Simulation summary

PBEsol+DMFT predicts that V2Pt3Pd (Cmmm) has a calculated electronic band gap of 0.0 eV. DFT-r2SCAN predicts that a neutral Fe antisite on the Sn site (Fe_Sn) in FeZnSnO4 (Imma) (28-atom cell, μ_i = μ_i(pure element)) has a defect formation enthalpy ΔH_f of -0.6 eV. DFT-HSE06 gives a (010) slab of InAl3Sb4 (Cm) (8.9 Å thick film) an EA of 3.9 eV. HSEsol predicts that a (001) slab of RhAl8 (I4/mmm) (7.9 Å thick film) has a workfunction of 4.5 eV. DFT-r2SCAN gives Rb2Li2ThO4 (C2/m) an E_f of -2.5 eV atom⁻¹. DFT-r2SCAN predicts that a neutral Mg interstitial (Mg_i) in Ca2MgPt7P3 (I-4m2) (26-atom simulation cell) has a density of states N(E) averaged over approximately E_F ± 0.4 eV of 0.291 states/eV per atom. DFT-r2SCAN predicts that Li6Sn2SiF18 (P3) has an average volume per atom of 11 Å³ per atom. DFT-r2SCAN gives substitutional Pb on the Si site (Pb_Si) in Co2ZrSi2 (I4/mmm) (sublattice concentration 1/10) a density of states N(E) averaged over approximately E_F ± 0.4 eV of 0.549 states/eV per atom.